{"formula": "rutile (TiO2)", "case": "(100) surface, 9.2-Å-thick slab", "measured": "TiO2 (rutile, P42/mnm): mean surface energy 2.2 J/m² (surface enthalpy)", "xc": "optB86b-vdW", "remark": "doubtful: it includes the strain energy of another functional's geometry", "E_surf [J/m²]": 1.0}